First-principles data

## α-cristobalite SiO2(101) with a single-silanol density of 4.9 nm⁻², band of the C-H stretch of CH2 bonded to C and N (the higher in wavenumber of 2 such; one mode per cell) at the reacting site after the step O-H* + SiMe3(NEt2) → O-SiMe2(NEt2)* + CH4, 1.6 nm² supercell
PBEsol results
remark: not checked against measurements; the product may have lower forms
IR intensity per cell with the field normal to the surface: 0.5 km/mol

## a-Si3N4 with NH2 and NH surface densities of 4.3 and 4.3 nm⁻², band of the antisymmetric N-H stretch of weakly hydrogen-bonded NH2 bonded to Si (mixed with the symmetric N-H stretch of hydrogen-bonded NH2 bonded to Si; one mode per cell) at the reacting site before the step N-H* + SiMe3(NMe2) → N-SiMe3* + HNMe2, 1.2 nm² supercell
r2SCAN+rVV10 results
remark: not checked against measurements; one small patch, and a learned potential made the glass
IR intensity per cell with the field normal to the surface: 2.8 km/mol

## fully passivated Si(100)-2×1 with one OH on each dimer atom along one side of the row and one H on each along the other, band of the Si-O stretch of O bonded to Hf and Si (mixed with the antisymmetric Hf-O stretch of O bonded to Hf and Si; the lower in wavenumber of 2 such; one mode per cell) at the reacting site after the step O-H* + O-HfCl3* → (O)2HfCl2* + HCl (earlier: HfCl4 binds at O-H and loses Cl as HCl), 1.2 nm² supercell
PBEsol results
remark: not checked against measurements; the product may have lower forms
IR intensity per cell with the field normal to the surface: 0.5 km/mol

## surface-hydroxylated α-Al2O3(0001) with bridge-bonded OH at an areal density of 15.3 nm⁻², band of the C-C stretch of CH bonded to two C and Hf (mixed with the bend of CH bonded to two C and Hf; C-C stretch of CH3 bonded to C; the 4th highest in wavenumber of 4 such; one mode per cell) at the reacting site after the step O-H* + Hf(MeCp)2Me(OMe) → O-Hf(MeCp)2(OMe)* + CH4, 1.4 nm² supercell
PBEsol results
remark: not checked against measurements; the product may have lower forms; rough, from few k-points
infrared band strength per cell, summed over the two in-plane axes: 1.2 km/mol

## amorphous InGaZnO4 with 6.9 OH per nm², band of the scissor of SiH2 bonded to two O (one mode per cell) at the reacting site after the step O-SiH2(NHtBu)* + H2O → O-SiH2(OH)* + tBuNH2 (earlier: SiH2(NHtBu)2 binds at O-H and loses NHtBu as tBuNH2), 1.2 nm² cell
r2SCAN+rVV10 results
remark: not checked against measurements; one small patch, and a learned potential made the glass; the product may have lower forms
IR intensity per cell with the field normal to the surface: 6.7 km/mol

## bare Mo(110), band of the bend of SiH bonded to three Mo (the higher in wavenumber of 2 such; one mode per cell) at the reacting site after the step SiH3(NiPr2) → SiH3* + NiPr2*, 1.1 nm² cell
r2SCAN+rVV10 results
remark: not checked against measurements; the product may have lower forms
IR intensity per cell with the field normal to the surface: 0.1 km/mol

## p(2×2)-O on Ru(0001) at a quarter monolayer in hcp hollows, band of the C-H stretch of CH3 bonded to N (the highest in wavenumber of 3 such; 3 modes per cell) at the reacting site after the step Ti(NMe2)4 → Ti(NMe2)3* + NMe2*, 1.0 nm² supercell
PBEsol results
remark: not checked against measurements; the product may have lower forms
IR intensity per cell with the field normal to the surface: 17 km/mol